Simulation summary

Q: What does PBEsol give for SrSnZr₂O₆ in R3?
A: The volume is 15.4 Å³ per atom.

Task: estimate the PET-MAD-S 1.6 (machine-learned potential) result for CuTaF6 in P42/mcm (on the lattice of NaTaF6).
Answer: elastic constant C11 61.99 GPa, elastic constant C12 24.08 GPa, elastic constant C13 23.42 GPa, elastic constant C33 55.66 GPa and elastic constant C44 -2.14 GPa

Q: What does r2SCAN give for Sc₅Bi₄Te in I4/mmm?
A: The density of states within about 0.2 eV of the Fermi level is 0.302 states/eV per atom.

Q: What does HSE06+BSE give for Rb₂MgZnF₆ in Fm3̄m (on the lattice of Rb2MgCdF6)?
A: The binding energy of the lowest direct exciton is 2.170 eV, the energy of the lowest bright exciton is 6.242 eV and the refractive index at 589 nm with excitons is 1.551.